DFT results

amorphous SiO2 with 4.1 OH/nm², reaction O-H* + HfI4 → O-HfI3* + HI at a full inhibitor layer of trimethoxy(propyl)silane (bound by Si(nPr)(OMe)3 + H* → SiC5H13O2* + CH4O; 2.8 per nm²), 1.45 nm² surface unit cell, gas-phase pressure of 10 Pa / transition-state theory on r²SCAN+rVV10 (remark: not checked against measurements; one patch of a glass that a learned potential made; the slab has a lower form; with estimated vibrations) / log₁₀ of the net reaction rate per surface site (s⁻¹) at 150 °C, side reactions ignored -16.1 / log₁₀ of the net reaction rate per surface site (s⁻¹) at 250 °C, side reactions ignored -13.2 / log₁₀ of the net reaction rate per surface site (s⁻¹) at 350 °C, side reactions ignored -11.3